Crystal & Symmetry & System & Method & Lowest optical phonon at the zone centre (negative if imaginary) [cm⁻¹] & Mean electronic relative permittivity & Long-wavelength refractive index (mean over directions) & Birefringence (extraordinary less ordinary index) \\
\hline
cesium lithium aluminum chloride Cs$_{2}$LiAlCl$_{6}$ & Fm-3m, cubic & at a pressure of 0.5 GPa & r2SCAN+D4 & 64.84 & 2.928 & 1.711 & 0.000 \\